Crystal, Symmetry, Method, "Electrons per atom (filled shells, Zn 3d)", "Band centre from the Fermi level (filled shells, Zn 3d) [eV]"
Sr-Ca-Zn compound SrCaZn₃, "Cmcm, No. 63", DFT (r2SCAN), 10, -7.35